DFT results

## polar Pca2₁ phase of ZrO$_{2}$ with 6.25 cat.% Mg and 12.5 cat.% Nb, stress-free, one quasi-random Zr26Nb4Mg2O64 cell, single domain, axis 1 the long one and 3 along the polarization as counted from fluorite
DFT-PBEsol results
remark: not checked against measurements
piezoelectric constant e33: -1.63 C/m²
piezoelectric constant e31: -2.16 C/m²
piezoelectric constant e32: -1.97 C/m²
piezoelectric constant e15: -0.29 C/m²
piezoelectric constant e24: 0.83 C/m²

## Ca-doped wurtzite ZnS with Ca on 4.17% of cation sites, stress-free, one quasi-random Zn46Ca2S48 cell, single domain
r²SCAN+rVV10 results
remark: not checked against measurements
piezoelectric constant e33: 0.34 C/m²
piezoelectric constant e31: -0.20 C/m²
piezoelectric constant e15: -0.15 C/m²
piezoelectric constant e31,f of a clamped film: -0.33 C/m²